First-principles data

According to HSE06-D3(BJ)//r2SCAN+rVV10, the reaction WF6 → WF5* + F* (dissociative adsorption) on bare α-quartz SiO2(0001), closed by siloxane bridges (1.44 nm² cell) (remark: one edge is a state of the slab's back) has a computed initial band gap E_g of the thin slab with its surface states of 7.71 eV, a slab HOMO energy vs. vacuum before reaction of -9.71 eV, an E_LUMO of the slab vs. vacuum (before the step) of -2.00 eV and a computed HOMO–LUMO gap of the thin slab at the TS (including surface states) of 4.42 eV.